Computed values

Au2 Sc1 Zn1 (No. 225), Y_Sc, 1/8 substitution; DFT-HSE06; near-Fermi-level density of states (DOS, window half-width ≈ 0.4 eV): 0.394 states/eV per atom
La1 Sb1 Sn2 (No. 123), Ge_Sb, 1/8 substitution; DFT-HSE06; near-Fermi-level density of states (DOS, window half-width ≈ 0.4 eV): 0.516 states/eV per atom
Al3 Ni4 Zn1 (No. 123); DFT-PBEsol; near-Fermi-level density of states (DOS, window half-width ≈ 0.4 eV): 0.476 states/eV per atom
YAl6 (P4/nbm); GAM; near-Fermi-level density of states (DOS, window half-width ≈ 0.4 eV): 0.328 states/eV per atom
Fe3 Ir1 Sc2 (No. 166), neutral Fe_Sc, supercell of 24 atoms; DFT-HSE06; near-Fermi-level density of states (DOS, window half-width ≈ 0.4 eV): 0.306 states/eV per atom; spin polarisation in the vicinity of the Fermi level: -8.32 %; cell spin magnetic moment: 33.44 μ_B; maximum local spin moment: 3.411 μ_B
Pd7 Pt3 (No. 2); HISS; near-Fermi-level density of states (DOS, window half-width ≈ 0.4 eV): 1.046 states/eV per atom
ScRu2RhGa4 (R-3m); r2SCAN-L; near-Fermi-level density of states (DOS, window half-width ≈ 0.4 eV): 0.376 states/eV per atom
Ca2 Mn1 Pd9 (No. 123), neutral Hᵢ, supercell of 24 atoms; DFT-PBEsol; near-Fermi-level density of states (DOS, window half-width ≈ 0.4 eV): 0.751 states/eV per atom; spin polarisation in the vicinity of the Fermi level: -0.06 %; cell spin magnetic moment: 8.572 μ_B; maximum local spin moment: 3.842 μ_B